Calculated properties

## Mo [Im-3m], jump of one solute Mn atom into a neighboring Mo vacancy, 2.73 Å jump with fractional vector 0.5, 0.5, 0.5
PBEsol results
remark: not checked against measurements
saddle-point energy relative to the initial state: 0.95 eV

## Ag [Fm-3m], exchange of a solute Mg atom with a neighboring Ag vacancy, 2.9 Å hop along (0, 0.5, 0.5) in fractional coordinates
PBEsol results
remark: not checked against measurements
saddle-point energy relative to the initial state: 0.44 eV